We ran DFT-r2SCAN on a-Fe65Hf19B16 (remark: a learned potential made the glass) and found that its density is 9.496 g/cm³, its mean coordination is 12.0, its mean bond length is 2.602 Å and its formation energy is -0.0275 eV/atom.
We ran r2SCAN+rVV10 on melt-quenched amorphous (Al2O3)0.471(SiO2)0.309(TiO2)0.221 (remark: a learned potential made the glass) and found that its density is 3.094 g/cm³, its Young's modulus is 132 GPa, its mean coordination of the cations is 4.60, its mean bond length is 1.798 Å and its formation energy is -3.15 eV/atom.
When melt-quenched amorphous Ge7As27Te54.1Se11.9 is calculated with a learned potential, the density is 5.187 g/cm³, the number density is 30.11 atoms/nm³ and the mean coordination is 2.531.
We ran r2SCAN+rVV10 on melt-quenched amorphous (La2O3)0.427(ZrO2)0.387(Y2O3)0.185 (remark: a learned potential made the glass) and found that its density is 5.949 g/cm³, its Young's modulus is 104 GPa, its mean coordination of the cations is 6.53, its mean bond length is 2.358 Å and its formation energy is -3.73 eV/atom.
We ran a learned potential on amorphous Si18Se53.3Te28.7 and found that its density is 4.115 g/cm³, its number density is 29.58 atoms/nm³ and its mean coordination is 2.399.
We ran r2SCAN+rVV10 on melt-quenched amorphous (HfO2)0.765(Nb2O5)0.123(Al2O3)0.111 (remark: a learned potential made the glass) and found that its density is 7.659 g/cm³, its Young's modulus is 137 GPa, its mean coordination of the cations is 6.13, its mean bond length is 2.048 Å and its formation energy is -3.45 eV/atom.
We ran r2SCAN+rVV10 on melt-quenched amorphous (ZnO)0.8(WO3)0.2 (remark: a learned potential made the glass) and found that its density is 5.971 g/cm³, its Young's modulus is 68.7 GPa, its mean coordination of the cations is 4.44, its mean bond length is 1.951 Å and its formation energy is -1.78 eV/atom.
When melt-quenched amorphous As31Te5Se64 is calculated with r2SCAN+rVV10 (remark: a learned potential made the glass), the density is 4.440 g/cm³, the Young's modulus is 13.4 GPa, the mean coordination is 2.31, the mean bond length is 2.432 Å and the formation energy is -0.00751 eV/atom.
When melt-quenched amorphous (B2O3)0.65(Al2O3)0.35 is calculated with r2SCAN+rVV10 (remark: a learned potential made the glass), the density is 2.225 g/cm³, the Young's modulus is 56.6 GPa, the mean coordination of the cations is 3.53, the mean bond length is 1.560 Å and the formation energy is -2.73 eV/atom.
When melt-quenched amorphous Si0.74Y0.26O1.337N0.355 is calculated with a learned potential, the density is 3.251 g/cm³, the number density is 74.99 atoms/nm³ and the mean coordination of the cations is 4.622.
We ran r2SCAN+rVV10 on melt-quenched amorphous (HfO2)0.541(SrO)0.378(Al2O3)0.081 (remark: a learned potential made the glass) and found that its density is 6.726 g/cm³, its Young's modulus is 96.6 GPa, its mean coordination of the cations is 5.98, its mean bond length is 2.252 Å and its formation energy is -3.53 eV/atom.
We ran r2SCAN+rVV10 on amorphous Ge32Te40Se28 (remark: a learned potential made the glass) and found that its density is 4.926 g/cm³, its Young's modulus is 18.6 GPa, its mean coordination is 2.66, its mean bond length is 2.547 Å and its formation energy is -0.0460 eV/atom.
We ran r2SCAN+rVV10 on melt-quenched amorphous Si0.79Ca0.21O0.971N0.546 (remark: a learned potential made the glass) and found that its density is 2.757 g/cm³, its Young's modulus is 110 GPa, its mean coordination of the cations is 4.43, its mean bond length is 1.898 Å and its formation energy is -2.32 eV/atom.
We ran r2SCAN+rVV10 on melt-quenched amorphous Si0.65Al0.21Zr0.14O0.74N0.77 (remark: a learned potential made the glass) and found that its density is 3.357 g/cm³, its Young's modulus is 171 GPa, its mean coordination of the cations is 4.33, its mean bond length is 1.821 Å and its formation energy is -2.07 eV/atom.
We ran r2SCAN+rVV10 on melt-quenched amorphous (In2O3)0.695(HfO2)0.305 (remark: a learned potential made the glass) and found that its density is 7.243 g/cm³, its Young's modulus is 110 GPa, its mean coordination of the cations is 5.67, its mean bond length is 2.143 Å and its formation energy is -2.16 eV/atom.
We ran r2SCAN+rVV10 on melt-quenched amorphous (SnO2)0.76(MgO)0.24 (remark: a learned potential made the glass) and found that its density is 5.997 g/cm³, its Young's modulus is 127 GPa, its mean coordination of the cations is 5.70, its mean bond length is 2.063 Å and its formation energy is -1.97 eV/atom.
We ran DFT-r2SCAN on amorphous Co74B15Ti11 (remark: a learned potential made the glass) and found that its density is 7.912 g/cm³, its mean coordination is 12.2, its mean bond length is 2.467 Å and its formation energy is -0.0313 eV/atom.
When a-Co90Zr10 (at.%) is calculated with DFT-r2SCAN (remark: a learned potential made the glass), the density is 8.598 g/cm³, the mean coordination is 12.5, the mean bond length is 2.578 Å and the formation energy is 0.0192 eV/atom.
We ran DFT-r2SCAN on melt-quenched amorphous Zr53Ni24N23 (remark: a learned potential made the glass) and found that its density is 7.008 g/cm³, its mean coordination is 10.7, its mean bond length is 2.809 Å and its formation energy is -0.882 eV/atom.
When a-Ta62Nb23Pd7B8 is calculated with DFT-r2SCAN (remark: a learned potential made the glass), the density is 13.58 g/cm³, the mean coordination is 12.4, the mean bond length is 2.930 Å and the formation energy is 0.0389 eV/atom.
We ran r2SCAN+rVV10 on amorphous Ta10Te90 oxide (remark: a learned potential made the glass) and found that its density is 5.871 g/cm³, its Young's modulus is 49.7 GPa, its mean coordination of the cations is 4.30, its mean bond length is 1.971 Å and its formation energy is -1.31 eV/atom.
When melt-quenched amorphous Zr0.9La0.1O0.995N0.636 is calculated with r2SCAN+rVV10 (remark: a learned potential made the glass), the density is 5.605 g/cm³, the Young's modulus is 134 GPa, the mean coordination of the cations is 5.99, the mean bond length is 2.191 Å and the formation energy is -2.85 eV/atom.
When a-Fe68Co19Sc7Ta6 is calculated with DFT-r2SCAN (remark: a learned potential made the glass), the density is 8.174 g/cm³, the mean coordination is 12.6, the mean bond length is 2.638 Å and the formation energy is 0.0620 eV/atom.
We ran r2SCAN+rVV10 on melt-quenched amorphous Ge6Sb16Te71S7 (remark: a learned potential made the glass) and found that its density is 5.608 g/cm³, its Young's modulus is 20.9 GPa, its mean coordination is 2.47, its mean bond length is 2.784 Å and its formation energy is 0.0325 eV/atom.